First-principles data

Within the study of a defect (r²SCAN, against HSE06's band edges), the point defect F_O in alpha-LaB3O6 is found to have a defect formation energy at mid-gap under the most favorable growth conditions of 1.66 eV.
Within the study of a defect (r²SCAN, against HSE06's band edges), the point defect In_Sn in BaSnS2 in P21/c, monoclinic is found to have a defect formation energy at mid-gap under the most favorable growth conditions of 0.71 eV.
The point defect H_i in HgCd2SeS2 in Cmc21, orthorhombic was studied in the study of a defect (r²SCAN, against HSE06's band edges), where its defect formation energy at mid-gap under the most favorable growth conditions equals 0.78 eV.
Within the study of a defect (r²SCAN, against HSE06's band edges), the point defect H_i in AgCuBeSiTe4 in I-4, tetragonal is found to have a defect formation energy at mid-gap under the most favorable growth conditions of 1.52 eV.
Within the study of a defect (r²SCAN, against HSE06's band edges), the point defect H_i in LiBeSb in P63mc, hexagonal is found to have a defect formation energy at mid-gap under the most favorable growth conditions of 1.69 eV.
Within the study of a defect (r²SCAN+rVV10, against HSE06's band edges, with one trapped carrier's self-interaction removed), Al on Sn's site in Mg2SnSiN4 in Pc is found to have a defect formation energy at mid-gap under the most favorable growth conditions of 0.77 eV.
The point defect In_Sn in PbSn2I6 in P-31m, trigonal was studied in the study of a defect (r²SCAN+rVV10, against HSE06's band edges), where its defect formation energy at mid-gap under the most favorable growth conditions equals 0.27 eV.
Within the study of a defect (r²SCAN+rVV10, against HSE06's band edges, with one trapped carrier's self-interaction removed), interstitial H in β-SbO2 in C2/c is found to have a defect formation energy at mid-gap under the most favorable growth conditions of 0.33 eV.
The point defect H_i in tetragonal YOF in P4/nmm, tetragonal was studied in the study of a defect (r²SCAN, against HSE06's band edges), where its defect formation energy at mid-gap under the most favorable growth conditions equals 2.06 eV.
Be on B's site in MgB2C2 in P-3m1 was studied in the study of a defect (r²SCAN, against HSE06's band edges), where its defect formation energy at mid-gap under the most favorable growth conditions equals -0.42 eV.
Within the study of a defect (r²SCAN, against HSE06's band edges), the point defect Ni_Cu in Li6Cu4Zn4BeSi5S20 in I-4, tetragonal is found to have a defect formation energy at mid-gap under the most favorable growth conditions of 0.51 eV.
The point defect H_i in CaMgSnTe3 in P3m1, trigonal was studied in the study of a defect (r²SCAN+rVV10, against HSE06's band edges), where its defect formation energy at mid-gap under the most favorable growth conditions equals 1.47 eV.
Within the study of a defect (r²SCAN, against HSE06's band edges), interstitial H in Hf2TiSnO8 in P2 is found to have a defect formation energy at mid-gap under the most favorable growth conditions of 0.06 eV.